DFT results

Within r²SCAN+rVV10, the (001) surface of BaDy2S4 in Pnma (ending in S over BaS) (remark: 4f levels left out) is found to have a filled surface states above valence top of 0.15 eV and a tensile surface stress averaged over directions of 0.3 N/m.